crystal & case & method & remark & stable charge state with the Fermi level at the VBM of orthorhombic Hf$_{0.5}$Zr$_{0.5}$O$_{2}$ [e] & most stable charge state for E$_{F}$ at the conduction band minimum of orthorhombic Hf$_{0.5}$Zr$_{0.5}$O$_{2}$ [e] \\
\hline
interstitial-type H defect near the interface of an orthorhombic Hf$_{0.5}$Zr$_{0.5}$O$_{2}$(100) layer on non-crystalline SiO$_{2}$ & 4.1 Å into the orthorhombic Hf0.5Zr0.5O2 from interface 2, bonded to 1 O at charge +1, bonded to 1 Hf + 2 Zr at charge -1 & DFT-r2SCAN & one site in one model; shallow levels aren't counted; its depth differs with its charge & 1 & -1 \\